Calculated properties

MgZnTe2 [Cm] / SevenNet-0 (machine-learned potential) / atomic volume 31.9 A^3/atom
InGaAl6N8 [Pm], +1.2% strain applied along the [010] axis / DFT-PBEsol / atomic volume 11.2 A^3/atom